DFT results

We ran RPBE on rescaled rev-vdW-DF2 geometries on one Cu atom filling a single Ni vacancy 2.1 Å beneath the Al/Ni-terminated (110) facet of NiAl (remark: the same calculation in rev-vdW-DF2 missed its lab check on pure metals) and found that its Cu-for-Ni substitutional energy E_subst (reference states: pure solid Cu, pure ferromagnetic solid Ni) is 0.75 eV and its segregation energy relative to the equivalent site 4.2 Å below the surface (negative if this site is favored) is -0.07 eV.